Calculations on the reaction Ru(chd)(CO)2* + H2 → Ru(chd)(CO)2(H2) (which leaves the surface) on methylated amorphous SiO2 (a model of SiOCH), with 2.8 Si-CH3 and 1.4 OH per nm², carrying the product of Ru(chd)(CO)3 → Ru(chd)(CO)2* + CO (1.45 nm² cell, gas at 10 Pa) with transition-state theory on optB88-vdW//r²SCAN+rVV10 (remark: not checked against measurements; one patch of a glass that a learned potential made; the slab may have a lower form) yield a log₁₀ of the net reaction rate per surface site (s⁻¹) at 150 °C, side reactions ignored of 1.2, a log₁₀ of the net reaction rate per surface site (s⁻¹) at 250 °C, side reactions ignored of 1.9, a log₁₀ of the net reaction rate per surface site (s⁻¹) at 350 °C, side reactions ignored of 2.4 and a log₁₀ of the net reaction rate per surface site (s⁻¹) at 450 °C, side reactions ignored of 2.7.
Calculations on the reaction O-[C4H12NSi]* + MoO2Cl2 → O-MoOCl2(O[C4H12NSi])* at a full inhibitor layer of bis(dimethylamino)dimethylsilane (bound by SiMe2(NMe2)2 + H* → SiC4H12N* + C2H7N; 2.3 per nm²) on hydroxylated m-ZrO₂(1̄11) with 4.5 bridging OH/nm² (1.33 nm² cell, gas at 10 Pa) with transition-state theory on optB88-vdW//r²SCAN+rVV10 (remark: not checked against measurements; from a constrained structure, not a true saddle; the product can fall back, so it assumes a further step that takes 1 s; the reference layer relaxed to a lower form; the top may be a constrained point on the way into the layer; with estimated vibrations) yield a log₁₀ of the net reaction rate per surface site (s⁻¹) at 250 °C, side reactions ignored of -17.1, a log₁₀ of the net reaction rate per surface site (s⁻¹) at 400 °C, side reactions ignored of -16.3 and a log₁₀ of the net reaction rate per surface site (s⁻¹) at 550 °C, side reactions ignored of -16.0.